DFT results

RPBE//r²SCAN+rVV10 run on bare amorphous HfO2, etch step *HfBr3 + HBr(g) → *HfBr3-Br + H (on 1 O) (HBr splitting its H-Br bond; once the site has reacted with 3 HBr), 1.19 nm² cell (remark: not checked against measurements; a higher saddle may lie on the way; a lower path may exist; a surface atom is also pulled from its site; one patch of a glass that a learned potential made; the saddle covers only a later part of the step; the saddle may be that of another motion) finished: activation energy from the initial state = 0.00 eV, transition state energy with respect to the separated reactants = -0.97 eV, overall activation energy, taken as the largest climb from any state to a later one = 0.12 eV
rev-vdW-DF2//r²SCAN+rVV10 run on amorphous SiO2 with a surface OH concentration of 4.1 × 10¹⁴ cm⁻², etch step (*O)3SiF + PF5(g) → (*O)2SiF2 + *OPF4 (PF5 breaking the Si-O back bond), attack on the 1.61 Å bond of the Si with pre-reaction bonds to F (1.56 Å) and O (1.61, 1.62, 1.63 Å), in a cell of 1.45 nm² (remark: r2SCAN+rVV10 missed its lab check on barriers; one patch of a glass that a learned potential made; one site of one small amorphous model; the surface is metastable, as it has a lower form) finished: ΔE‡ relative to the adsorbed reactants = 1.22 eV, TS energy relative to isolated reactants = 0.61 eV, back-reaction barrier = 0.69 eV, effective barrier (largest energy rise from an earlier to a later state along the pathway) = 1.22 eV
HSE06-D3(BJ)//r²SCAN+rVV10 run on amorphous Al2O3 with 7.2×10¹⁴ OH/cm², reaction SnCl4 → SnCl3* + Cl*, supercell area of 1.11 nm² (remark: r2SCAN+rVV10 missed its lab check on barriers; one patch of a glass that a learned potential made; other bonds change too; the slab has a lower form) finished: transition-state energy relative to the adsorbed state = 0.63 eV, ETS relative to the separated reactants = -1.01 eV
PBE0-D3(BJ) on r²SCAN+rVV10 geometries run on vitreous Zn2SiO4, reaction Si-O + HF → Si-F + H-O of one molecule with one Si-O bond, on average for 2 bonds taken as representative (remark: barely checked against measurements; a learned potential made the glass; probably about 0.2 eV too low, to judge by coupled cluster on molecules; the search is unsure in glasses with a metal; many such bonds gave no path; the molecule may have easier ways to react; at some sites a higher saddle may lie on the way; at some sites it includes the molecule's move from another atom, where it may react more easily; at some sites the molecule is no longer intact at the start) finished: ΔE‡ relative to the molecule's lowest minimum beside the bond = 0.56 eV